Computed values

gaseous ZrCl3(acac)⁻, doublet, anion of: (acetylacetonato)trichlorozirconium | ωB97X-D3(BJ) | Hirshfeld spin population on the acetylacetonato ligand: 0.89
O$_2$ adsorbed on Ir(111)-(2×2)-O with 0.25 ML O in fcc hollows, not dissociated, surface concentration 0.98E14 cm-2 | RPBE (remark: not checked against measurements) | adsorption energy (negative if bound): -0.47 eV
monoclinic HfO$_2$(001) film with TaN(001) top and bottom electrodes, Ta atom (bonded to 2 O at 2.07 to 2.11 Å, 4 N at 2.12 to 2.52 Å and 1 Ta at 2.78 Å; bonded to the added O; in the electrode's outer plane) at O on N's site (in the electrode's outer plane) in a stack | DFT-r2SCAN (remark: one small model of the interface; the stack has a lower, rebuilt form) | Bader charge on Ta in the ground state: 2.17 e
CCHCHCHCHO* + O* -> CCHCHCHCO* + OH* on Ni (111) | optB88-vdW//rev-vdW-DF2 (remark: the same calculation in rev-vdW-DF2 missed its lab check) | ΔE‡ from the separately adsorbed reactants: 1.53 eV
the reaction CH3C(CH2)N* → CH2C(CH2)N* + H* on Ni/Si-terminated NiSi(111) | rev-vdW-DF2 (remark: not checked against measurements; the surface itself rearranges) | ΔE of reaction with adsorbates at infinite separation: -0.33 eV
layered hexagonal (held flat) GaN with Ca on 16.7% of the cation sites and Hf on 16.7% of the cation sites, stress-free, one quasi-random Ga32Ca8Hf8N48 cell | r²SCAN+rVV10 | CN_eff(Ga): 3.8 | average bond length of Ga: 1.991 Å | CN_eff(Ca): 4.8 | average bond length of Ca: 2.291 Å | CN_eff(Hf): 4.5 | average bond length of Hf: 2.102 Å
the reaction CH3CH* → CH3* + CH* on Si-terminated PtSi(011) (axes b < a < c) | optB88-vdW//rev-vdW-DF2 (remark: not checked against measurements; the surface itself rearranges) | ΔE of reaction with adsorbates at infinite separation: -0.05 eV
low-cristobalite SiO$_2$ (101) facet terminated by single silanols at 4.9/nm², C atom (in C8H12HfNO2; bonded to H and 2 O) of the adsorbed product of the step O-Hf(C5H5)(NMe2)2* + HCOOH → O-Hf(C5H5)(NMe2)(O2CH)* + HNMe2 (earlier: HfCp(NMe2)3 binds at O-H and loses NMe2 as HNMe2), θ = 0.61 nm⁻² | PBEsol ΔSCF on r²SCAN+rVV10 geometries (remark: not checked against measurements; the product may have lower forms; less sure, as electrons probably drifted into a level that the hole pulls down) | C 1s core-electron binding energy shift (ΔCEBE) from C attached to H and 2 O in gaseous HCOOH: -1.54 eV
amorphous In-Ga-Zn-O (In:Ga:Zn = 4:2:3), O atom (bonded to 2 In and 1 Ga; 2.63 Å from the defect) at an O vacancy (charge 0; the missing O was bonded to 1 In, 1 Ga and 1 Zn; nearest metals Ga at 1.5 Å, In at 1.7 Å, Zn at 2.3 Å, In at 3.2 Å and Zn at 3.4 Å) | LAK on r²SCAN geometries (remark: such values missed their lab check; a learned potential made the glass) | ¹⁷O quadrupole coupling C_Q (eQV_zz/h): 4.46 MHz
one Mo interstitial in phosphorus-doped silica glass with one P per eight Si, lowest-energy site per supercell, averaged over supercells | r²SCAN+rVV10 on r²SCAN geometries (remark: not checked against measurements; the glass is a bond-switching model) | transition level ε(3+/2+) measured from the VBM: 0.66 eV | transition level ε(2+/+) measured from the VBM: 2.19 eV | transition level ε(+/0) measured from the VBM: 2.35 eV
clean NiAl(110) slab, surface Al atom (bonded to 6 Ni and 4 Al, and to N of the adsorbate; 0.1 Å above the adsorbate-free surface's top heavy atom) beside intact adsorbed NH2, θ = 1.08 nm⁻² | r²SCAN ΔSCF on r²SCAN+rVV10 geometries (remark: its lab check passed, but had no case like this) | Al 2p3/2 binding energy shift relative to the substrate peak: 0.25 eV | Al 2p3/2 BE shift from the substrate line (initial-state part only): 0.24 eV | final-state (screening) contribution to the Al 2p3/2 binding energy shift from the substrate line: 0.01 eV
second transition state in the aqueous cleavage of the Ge-Si bond of Ge(SiH3)(OH)2-SiH3 (a cluster model of SiGe) by HF with acetic acid, 3 further explicit waters, etchant at 1 mol/L, its parts already together, associative path; at this point: Ge-Si breaks and H transfer | B3LYP-D4/C-PCM | Ge-Si bond distance (bond to the leaving group): 3.449 Å | imaginary-mode frequency ν$_i$ (magnitude): 82 1/cm
Mo(110) surface with a 1/2 ML (2×1) oxygen overlayer in threefold sites, C atom (in C6H6, which has no bond to the surface; bonded to H and 2 C; one of 6 alike) of reacted Mo(C6H6)2 (split into C6H6Mo (on Mo and O) and C6H6 (with no bond to the surface)), θ = 0.89 nm⁻² | RPBE ΔSCF on r²SCAN+rVV10 geometries (remark: not checked against measurements; other products may be lower; a charge-transfer final state, so the main line may lie higher) | core-level C 1s binding-energy shift (relative to C bonded to H, 2 C and Mo in gaseous Mo(C6H6)2, after adding the adsorbate-free surface's work function): -0.58 eV
AlN, antisite Al on the N sublattice, charge +1, spin 3/2, about C3v symmetry, nucleus: N with 4 Al at 1.85 to 1.90 Å, 3.46 Å from the atom with the most spin, mean of 3 alike | PBEsol on HSE06 geometries | isotropic ¹⁴N hfcc: 3.19 MHz | ¹⁴N dipolar HFCC A$_{dip}$ (A∥ = A$_{iso}$ + 2A_dip): 0.69 MHz | ¹⁴N NQCC: 0.28 MHz | local spin population from Voronoi analysis: 0.043 electrons
an isolated pair of neutral N and Ta atoms, lowest electronic state found, relative to the separate atoms | scalar-relativistic Hartree-Fock (remark: not checked against measurements) | energy relative to the separated atoms at R = 0.2 Å: 8079.7 eV | energy relative to the separated atoms at R = 0.25 Å: 4923.8 eV | energy relative to the separated atoms at R = 0.3 Å: 3205.2 eV | energy relative to the separated atoms at R = 0.35 Å: 2154.3 eV | energy relative to the separated atoms at R = 0.4 Å: 1484.9 eV | energy relative to the separated atoms at R = 0.45 Å: 1052.1 eV
gaseous TiF2(OH)2, name: difluorodihydroxotitanium | ωB97M-V//ωB97X-D3(BJ) | ΔE for cation relaxation from the neutral equilibrium structure: -1.07 eV | anion relaxation energy (E$_{relaxed}$ − E$_{neutral}$ geometry): -1.01 eV
amorphous In-Ga-Zn-O (In:Ga:Zn = 2:2:1), O atom (neighbours Ga at 1.92 Å (which has 5 O), Zn at 2.03 Å (5 O), In at 2.14 Å (6 O), In at 2.28 Å (6 O)), melt-quench model no. 1, without defects, 1 eV smearing, energy calibration from the experimental ZnO peak position | r²SCAN with a full core hole (remark: not checked against measurements; a learned potential made the glass) | O K-edge σ$_{abs}$ at peak 1 of 3: 0.96 Mb | absolute height of the 2nd of 3 peaks in the oxygen K-edge absorption spectrum: 0.62 Mb | O K-edge XANES peak cross-section (peak 3 of 3): 0.89 Mb
Al(CH$_3$)I(ads) → Al(CH$_3$)(ads) + I(ads) on Al-terminated θ-phase CuAl$_2$(001) | harmonic transition-state theory on r²SCAN+rVV10//rev-vdW-DF2 (remark: the same calculation in rev-vdW-DF2 missed its lab check on barriers) | 200 °C forward rate constant, log10(k/s⁻¹): 8.4 | 300 °C forward rate constant, log10(k/s⁻¹): 9.2 | 400 °C forward rate constant, log10(k/s⁻¹): 9.7 | common logarithm of the rate constant of the back reaction in s⁻¹ per site, at 300 °C and unit coverages: 8.6
RuHCl(CO)$_3$/RuAl(100) (Al-terminated) | r²SCAN+rVV10//rev-vdW-DF2 (remark: the same calculation in rev-vdW-DF2 missed its lab check; some starts fell apart, so it may be short-lived) | formation energy w.r.t. Ru(s) + CH$_4$(g) + H$_2$O(g) + HCl(g) + H$_2$(g): 3.34 eV
gaseous SiMe2F, name: fluorodimethylsilicon | binary-encounter-Bethe (BEB) theory on Hartree-Fock orbitals with an ωB97M-V threshold (remark: not checked against measurements) | total electron ionization cross section at 8 eV: 0.0318 Å² | total electron ionization cross section at 10 eV: 0.338 Å² | total electron ionization cross section at 12 eV: 0.615 Å² | total electron ionization cross section at 15 eV: 1.18 Å² | total electron ionization cross section at 20 eV: 3.16 Å² | total electron ionization cross section at 30 eV: 6.29 Å²
a-SiBCN (8 at.% H, Si$_{28}$B$_{24}$N$_{54}$C$_8$H$_{10}$ supercell), one NH3 molecule, one cell's bottleneck, ring composition 3 Si, 4 B, 1 C, 6 N, center 1.67 Å from the nearest unperturbed host atom, shortest guest–host distance 1.84 Å (H–N) | r²SCAN+rVV10 (remark: not checked against measurements; the glass is a bond-switching model; for the intact gas, which may also react with the glass; a lower path may be missing) | activation energy of permeability (peak of the lowest-barrier path across the glass, gas-phase reference): 1.58 eV | diffusion activation energy E$_D$ (maximum along the most favourable pathway through the glass, measured from the most stable site): 2.63 eV | ZPE-corrected minus uncorrected permeation barrier: 0.15 eV
interstitial O at the metastable form of the coincidence interface of tetragonal MoSi2(110) with O-terminated α-quartz SiO2(0001), one solute atom per 1.59 nm², matched at 9:7 surface cells, rotated by 19°, SiO2 strained by 4.4% and 4% | DFT-PBEsol (remark: the same calculation in r2SCAN missed its lab check; an idealized interface, with no sites tried inside the SiO2; the partner has distorted; the clean interface may be only metastable; the conductor would break within itself first; the fracture surfaces are metastable; the bare oxygen-rich face may have a lower form) | Rice-Wang change in work of separation per solute atom, solute on the MoSi$_2$ fracture surface (negative if embrittling): 0.76 eV
an adlayer of SiH3 on Si-terminated CoSi2(111), 1.12 nm² cell | rev-vdW-DF2 | φ (coverage 6.3 nm⁻²): 4.48 eV | average net Bader charge on each adsorbate at 6.3 nm^-2: -0.11 e | φ (coverage 7.2 nm⁻²): 4.22 eV | average net Bader charge on each adsorbate at 7.2 nm^-2: -0.15 e | φ (coverage 8.1 nm⁻²): 4.08 eV | average net Bader charge on each adsorbate at 8.1 nm^-2: -0.14 e
gaseous Nb(NMe2), name: (dimethylamido)niobium | B2GP-PLYP-D3(BJ)//ωB97X-D3(BJ) (remark: not checked against measurements) | ionization energy without geometry relaxation: 6.17 eV | adiabatic ionization potential: 5.94 eV